First-principles data

With r2SCAN, we obtain for tetragonal Ti2NbSb (P4/mmm) a unit cell dimension a of 3.482 Å, a unit-cell edge length c of 5.973 Å, a crystal density of 7.117 g/cc, a nearest-neighbor distance averaged over all atoms of 2.870 Å and a closest atom–atom distance of 2.860 Å.

Calculations on tetragonal Tl2VCl5F (I4mm) with SCAN+rVV10 (remark: doubtful: it includes the strain energy of another functional's geometry) yield a heat of formation of -1.61 eV atom⁻¹.

Calculations on Nb2MoVS8 (P-6m2) with PBEsol+DMFT yield a largest paramagnetic-state d-shell local moment at long times of 0.565 Bohr magnetons and a maximum short-time (τ = 0) d-shell moment of 1.837 Bohr magnetons.

Calculations on orthorhombic Sr2Pd3ZnSi4 (C222) with r2SCAN yield a DOS within ~0.4 eV of EF of 0.384 states/eV per atom.

Calculations on the (100) surface of BaRuZnP (P4/nmm) (5.9 Å film) with optB88-vdW (remark: doubtful: it includes the strain energy of another functional's geometry) yield an E_surf of 0.99 J/m2.

With PBEsol, we obtain for ReFeP (Pnma) an elastic Debye temperature θD of 527.8 K.

Calculations on a (10-10)-oriented surface of hexagonal Hf3Co2Zn3 (P-62m) (5.8 Å film) with MACE-MPA-0 (machine-learned potential) yield an E_surf of 2.13 J/m2.

Calculations on a (1 1 0)-oriented surface of tetragonal V4MnAl (P4/mmm) (8.4 Å film) with HSEsol yield a WF of 4.83 eV.

With PBEsol, we obtain for a (010)-oriented film of Ta5Ru (about 14 Å thick ({110} on the underlying cubic axes), with Nb for the outermost Ta) a nearest-neighbor distance averaged over all atoms of 2.723 Å, a distance between the outermost atomic planes of 11.29 Å and a distance from a substituent to the closest unsubstituted atom of the slab of 2.660 Å.

Calculations on the point defect Au_Zn (12-fold site) in cubic Zr3Zn3N (Fd-3m) (1 in 12) with rev-vdW-DF2 yield a DOS within ~0.4 eV of EF of 0.671 states/eV per atom.

Calculations on a (1 1 0)-oriented surface of tetragonal TaAuAg (P4/nmm) (4.0 Å film) with r2SCAN+SOC yield a WF of 4.38 eV.

With r2SCAN, we obtain for a (0 0 1)-oriented surface of monoclinic Rb2MnCu2Te4 (C2/m) (9.6 Å film) a nearest-neighbor distance averaged over all atoms of 2.846 Å, a film thickness (nucleus to nucleus) of 6.721 Å and a closest atom–atom distance of 2.556 Å.

With LAK, we obtain for tetragonal TiCo2Pt (P4/mmm) (remark: doubtful: it includes the strain energy of another functional's geometry) a heat of formation of -0.27 eV atom⁻¹.

With PBEsol, we obtain for a (1 0 0)-oriented surface of tetragonal LaScIn (P4/nmm) (9.4 Å film) (remark: doubtful: the cells may differ in a second way, such as a distortion that only some of them made, so their differences needn't come from the stated change) a DOS within ~0.2 eV of EF of 1.466 states/eV per atom.

With r2SCAN, we obtain for a (1 0 0)-oriented surface of tetragonal CaPd4In2 (P42/mnm) (3.9 Å film) a WF of 4.17 eV.

Calculations on hexagonal Al3NP2 (P63mc) with LDA yield a computed energy of the lowest unoccupied state relative to the highest occupied state of 0.053 eV.

Calculations on trigonal TaTiMoAl8Ni (P3m1) with LAK (remark: doubtful: it includes the strain energy of another functional's geometry) yield a heat of formation of -0.33 eV atom⁻¹.

With r2SCAN+rVV10, we obtain for a (0 1 0)-oriented surface of orthorhombic Mo3Ag (Cmmm) (6.5 Å film) a DOS within ~0.2 eV of EF of 0.852 states/eV per atom.

Calculations on the (010) surface of BaMg5Pt2 (Immm) (12.2 Å film) with vdW-DF-C09 yield a DOS within ~0.2 eV of EF of 0.554 states/eV per atom.

With r2SCAN, we obtain for orthorhombic VCo2Sn3 (Cmmm) a unit cell dimension a of 5.322 Å, a lattice parameter b of 9.458 Å, a unit-cell edge length c of 4.478 Å, a crystal density of 7.734 g/cc, a nearest-neighbor distance averaged over all atoms of 2.682 Å and a mean bond length at the V site for 10-fold coordination of 2.710 Å.

Calculations on monoclinic Pt5PdTe12 (C2/m) with HSE06+D3(BJ) yield a DOS within ~0.4 eV of EF of 0.296 states/eV per atom.

Calculations on the (101) surface of NbCrN (P4/nmm) (11.1 Å film) with PBEsol yield a computed electronic band gap of 0.00 eV.

With GAM, we obtain for hexagonal Ti4GaC2As (P-6m2) (remark: doubtful: it includes the strain energy of another functional's geometry) a heat of formation of -0.44 eV atom⁻¹.

Calculations on a (1 0 0)-oriented surface of tetragonal Pd7CuAs2 (I4/mmm) (5.9 Å film) with r2SCAN yield a nearest-neighbor distance averaged over all atoms of 2.496 Å, a film thickness (nucleus to nucleus) of 4.037 Å and a closest atom–atom distance of 2.432 Å.